DFT results

Hf2PdZn (Fm-3m) was studied in rev-vdW-DF2, where its bulk modulus equals 136 GPa.

Nb2 Pd3 Pt1 (Pmm2, #25) was studied in DFT (r2SCAN), where its density of states within about 0.2 eV of the Fermi level equals 0.596 states/eV per atom.

Within OFR2, Ca1 Fe1 Ni1 Si2 (F222, #22) is found to have a density of states within about 0.4 eV of the Fermi level of 0.552 states/eV per atom.

Within TM, higher manganese silicide Mn4Si7 (remark: doubtful: the cell isn't fully relaxed) is found to have a mean electron mass of 1.91 electron masses.

Within DFT (PBEsol), Ca1 O8 Sr1 Zr3 (Cm, #8) is found to have an elastic Debye temperature of 444.1 K.

Within hybrid DFT (HSE06), Se1 Te1 Zr1 (P-3m1, #164) is found to have a theoretical band gap of 0.00 eV.

Experimentally, unstrained MnAlGe (Cu2Sb type, P4/nmm) has an ordered moment of 1.7 μB (for Mn, M(I) site). Within optB88-vdW, Cu2Sb-type MnAlGe (uniaxial strain ε = -0.5% along [100]) is found to have a density of states within about 0.2 eV of the Fermi level of 0.544 states/eV per atom, a spin polarisation near the Fermi level of -52.50 % and a largest spin moment on one atom of 1.744 μB.

B1 Ga1 V2 (P6_3/mmc, #194) was studied in r²SCAN+rVV10, where its volume equals 12.3 Å³ per atom.

Within DFT (r2SCAN), Cu2 Nb1 (P6/mmm, #191) is found to have a density of states within about 0.2 eV of the Fermi level of 0.276 states/eV per atom, a mean Fermi velocity of 5.796 10⁵ m/s, a shear modulus (Hill average) of 88.52 GPa, a Young's modulus (Hill average) of 228.3 GPa, an elastic constant C11 of 320.9 GPa and an elastic constant C12 of 115.1 GPa.

W4Mo3 (I4/mmm) was studied in DFT (PBEsol) (remark: doubtful), where its density of states within about 0.2 eV of the Fermi level equals 0.487 states/eV per atom.

Within DFT (r2SCAN), Ba3 F8 O6 Pb1 W2 (P1, #1) is found to have an energy of formation of -3.22 eV per atom.

Hf4 Se5 Te5 Ti1 (P3m1, #156) (uniaxial strain ε = -0.75% along [1-100]) was studied in hybrid DFT (HSE06), where its theoretical band gap equals 0.00 eV.